Calculations on Cu3 O12 Ta2 Ti2 (C2/m) with r2SCAN yield a bulk modulus of 233 GPa.

With r2SCAN, we obtain for Ge1 Rh3 Sn2 (Cmcm) a bulk modulus of 158 GPa.